Computed values

NpCuTl<sub>2</sub>Cl<sub>8</sub> (space group P2/m) was studied in r²SCAN+rVV10, where its Cu–Cl nearest-neighbor distance equals 2.19 Å, its Np–Cl nearest-neighbor distance equals 2.60 Å and its Tl–Cl nearest-neighbor distance equals 3.08 Å.